Computed values

cubic Ti3AlN(110) contact on cubic ZnSe(110) by r2SCAN+rVV10 with HSE06 band edges (remark: this method failed a lab check: a barrier's change between two metals on one substrate) → n-SBH 0.85 eV, p-SBH 1.49 eV
a-Nd0.6Sc0.4O1.5/GaN gate stack by r²SCAN (remark: a learned potential made the glass) → dielectric film density 5.557 g/cm³, ε_∞ of the gate dielectric 4.064
cubic MgTe2(100)/hexagonal CdS(11-20) by r2SCAN+rVV10 → separation work 0.94 J/m², minimum interfacial distance 2.57 Å, dipole potential step across the interface -0.12 eV
amorphous SiO2/largely crystalline HfO2 with a layer of Ho oxide by r²SCAN (remark: a learned potential made the glass) → threshold voltage shift -0.288 V, thickness gain 2.472 Å, formation energy E_f per cation (crystalline oxide reference) -0.033 eV